Simulation summary

1. hexagonal GST: r2SCAN+rVV10 current spin polarization P (majority minus minority) 0.00 %, rms Fermi velocity 3.15 10⁵ m/s, minimum directional plasma frequency 0.36 eV, ρ0λ 388.2 10⁻¹⁶ Ω m², resistivity–mean free path product along the most favorable axis 289.2 10⁻¹⁶ Ω m², plasma energy along the a direction 0.78 eV
2. Sc2SeS [P4/mmm, no. 123]: r2SCAN meta-GGA current spin polarization P (majority minus minority) 0.00 %, minimum directional plasma frequency 6.08 eV, highest Drude plasma frequency along any direction 6.23 eV, ρ0λ 9.4 10⁻¹⁶ Ω m², resistivity–mean free path product along the most favorable axis 9.3 10⁻¹⁶ Ω m², resistivity–mean free path product along the least favorable axis 9.5 10⁻¹⁶ Ω m²
3. SrPd2Bi2 [P2_1/m, no. 11]: r2SCAN+rVV10 current spin polarization P (majority minus minority) 0.00 %, rms Fermi velocity 5.93 10⁵ m/s, minimum directional plasma frequency 2.85 eV, ρ0λ 19.9 10⁻¹⁶ Ω m², resistivity–mean free path product along the most favorable axis 16.0 10⁻¹⁶ Ω m², resistivity–mean free path product along the least favorable axis 35.5 10⁻¹⁶ Ω m²
4. La4ZrN4 [R-3m, no. 166]: r2SCAN meta-GGA current spin polarization P (majority minus minority) 0.00 %, minimum directional plasma frequency 3.04 eV, highest Drude plasma frequency along any direction 3.66 eV, ρ0λ 18.5 10⁻¹⁶ Ω m², resistivity–mean free path product along the most favorable axis 16.8 10⁻¹⁶ Ω m², resistivity–mean free path product along the least favorable axis 23.4 10⁻¹⁶ Ω m²
5. Nb5SiB2 T2 phase: r2SCAN meta-GGA current spin polarization P (majority minus minority) 0.00 %, minimum directional plasma frequency 2.95 eV, highest Drude plasma frequency along any direction 3.20 eV, ρ0λ 20.4 10⁻¹⁶ Ω m², resistivity–mean free path product along the most favorable axis 19.3 10⁻¹⁶ Ω m², resistivity–mean free path product along the least favorable axis 23.0 10⁻¹⁶ Ω m²
6. WZnAl2 [I4/mmm, no. 139]: r2SCAN meta-GGA current spin polarization P (majority minus minority) 0.00 %, minimum directional plasma frequency 2.21 eV, highest Drude plasma frequency along any direction 2.40 eV, ρ0λ 62.0 10⁻¹⁶ Ω m², resistivity–mean free path product along the most favorable axis 59.3 10⁻¹⁶ Ω m², resistivity–mean free path product along the least favorable axis 68.0 10⁻¹⁶ Ω m²
7. ZrBi2 [Pnnm, no. 58]: r2SCAN+rVV10 current spin polarization P (majority minus minority) 0.00 %, rms Fermi velocity 3.44 10⁵ m/s, minimum directional plasma frequency 1.22 eV, ρ0λ 79.9 10⁻¹⁶ Ω m², resistivity–mean free path product along the most favorable axis 60.6 10⁻¹⁶ Ω m², resistivity–mean free path product along the least favorable axis 130.9 10⁻¹⁶ Ω m²
8. tungsten digermanide (WGe2) [P6_222, no. 180]: r2SCAN meta-GGA current spin polarization P (majority minus minority) 0.00 %, minimum directional plasma frequency 1.31 eV, highest Drude plasma frequency along any direction 1.72 eV, ρ0λ 55.9 10⁻¹⁶ Ω m², resistivity–mean free path product along the most favorable axis 49.0 10⁻¹⁶ Ω m², resistivity–mean free path product along the least favorable axis 77.9 10⁻¹⁶ Ω m²
9. MgNi4Al8 [I4/mmm, no. 139]: r2SCAN meta-GGA current spin polarization P (majority minus minority) 0.00 %, minimum directional plasma frequency 4.08 eV, highest Drude plasma frequency along any direction 4.80 eV, ρ0λ 14.7 10⁻¹⁶ Ω m², resistivity–mean free path product along the most favorable axis 13.9 10⁻¹⁶ Ω m², resistivity–mean free path product along the least favorable axis 16.6 10⁻¹⁶ Ω m²
10. L10 MnGa: r2SCAN meta-GGA current spin polarization P (majority minus minority) 0.00 %, minimum directional plasma frequency 3.12 eV, highest Drude plasma frequency along any direction 4.57 eV, ρ0λ 19.1 10⁻¹⁶ Ω m², resistivity–mean free path product along the most favorable axis 12.3 10⁻¹⁶ Ω m², resistivity–mean free path product along the least favorable axis 26.3 10⁻¹⁶ Ω m²
11. ScTi2N2 [Immm, no. 71]: r2SCAN meta-GGA current spin polarization P (majority minus minority) 0.00 %, minimum directional plasma frequency 3.77 eV, highest Drude plasma frequency along any direction 4.27 eV, ρ0λ 12.6 10⁻¹⁶ Ω m², resistivity–mean free path product along the most favorable axis 11.0 10⁻¹⁶ Ω m², resistivity–mean free path product along the least favorable axis 13.8 10⁻¹⁶ Ω m²
12. Sr3Ag11 [Immm, no. 71]: r2SCAN meta-GGA current spin polarization P (majority minus minority) 0.00 %, minimum directional plasma frequency 4.59 eV, highest Drude plasma frequency along any direction 5.22 eV, ρ0λ 17.8 10⁻¹⁶ Ω m², resistivity–mean free path product along the most favorable axis 15.5 10⁻¹⁶ Ω m², resistivity–mean free path product along the least favorable axis 19.5 10⁻¹⁶ Ω m²